| compound | symmetry | theory | unscreened Drude plasma frequency ħω_p [eV] | lowest of the three principal unscreened plasma energies [eV] | lowest plasmon frequency [eV] | α$_{s}$ (opaque sample) [%] | luminous transmittance T$_{lum}$ for a 10 nm thin film [%] | hyperbolic bandwidth [eV] |
|---|---|---|---|---|---|---|---|---|
| tetragonal Rh2TbB2C | I4/mmm, No. 139 | DFT-r2SCAN | 4.72 | 4.39 | 14.70 | 45 | 25 | 0.00 |
| Ti3CAs | Cmcm | DFT-r2SCAN | 3.05 | 2.37 | 20.22 | 47 | 28 | 0.00 |